Calculated properties

r2SCAN+rVV10 run on Rb4CdP2 (R-3m) finished: incompressibility = 17 GPa
DD-r2SCANH with spin-orbit coupling run on SnGeSe2 (Pmc21) finished: energy by which the lowest direct gap exceeds the band gap with the DD-r2SCANH functional = 0.30 eV
r2SCAN+U run on B2 Ca1 Mn1 O5 (010) (P21/c) finished: surface energy per unit area = 0.5 J/m2
r2SCAN run on potassium metatitanate (Cmcm) finished: ΔH_f = -2.7 eV per atom [experimental value: formation enthalpy -1610 kJ/mol, or -2.781 eV/atom]